Simulation summary

With r2SCAN-L, we obtain for NaAlSe₂ (space group R3m) a formation energy per atom of -1.10 eV per atom.

Calculations on CsRbPdCl₄ (space group Pmmm) with r2SCAN yield a min. optical phonon freq. at Γ (imag. as negative) of 55.96 1/cm.

Calculations on TiTaSi₂ (space group Pmc2₁) with TPSS yield a formation energy per atom of -0.66 eV per atom.

With rev-vdW-DF2, we obtain for InAl₂NSb₂ (space group Cm) a DOS within ~0.2 eV of EF of 0.281 states/eV per atom.

Calculations on Cd₃ZnSTe₃ (space group R3m) with PBEsol (remark: doubtful: the gap is so narrow that the bands may be inverted) yield a me* of 0.06 m_e.

Calculations on BaCa₂Zn₂ (space group Cmmm) with PBEsol yield a computed VBM–CBM gap of 0.00 eV.

Calculations on K₃LuBr₆ (space group R3) with SevenNet-l3i5 (machine-learned potential) yield a formation energy per atom of -1.93 eV per atom.

Calculations on VMo₂AlC₂ (space group P6₃/mmc) with HSE06 yield a DOS within ~0.4 eV of EF of 0.469 states/eV per atom.

Calculations on NiSn (space group P6₃/mmc) (uniaxial [0001] strain of +1.5%, laterally clamped) with HSEsol yield a min. optical phonon freq. at Γ (imag. as negative) of 137.3 1/cm.

With PET-OMAD-S (machine-learned potential), we obtain for In₃Ga₂AsSb₄ (space group R3m) (uniaxial strain ε = -0.75% along [0001]) (remark: without LO-TO splitting) a top zone-centre optical mode of 239 1/cm.

With PBEsol, we obtain for CsRbAuI (space group F4̄3m) an elastic constant C44 of 6.23 GPa, a νH of 0.283, a longitudinal wave velocity of the polycrystalline aggregate of 2.024 km/s, a vt (polycrystal) of 1.114 km/s and a Debye temperature from elastic constants of 108.3 K.

With HSE06, we obtain for HfZr2PtS8 (space group C2/m) (remark: doubtful) a me* of 0.43 m_e.

With PET-OMat-S (machine-learned potential), we obtain for Ta₄NiCo (space group I422) (remark: without LO-TO splitting) a top zone-centre optical mode of 313 1/cm.

With PET-OMat-S (machine-learned potential), we obtain for In₂AlAs₂Bi (space group Imm2) a formation energy per atom of -0.14 eV per atom.

With LDA, we obtain for CdZn₃Se₄ (space group P4̄m2) (remark: without LO-TO splitting) a top zone-centre optical mode of 237 1/cm.

With rev-vdW-DF2, we obtain for ZrIBr₂ (space group Ama2) (remark: doubtful: it includes the strain energy of another functional's geometry) a formation energy per atom of -1.54 eV per atom.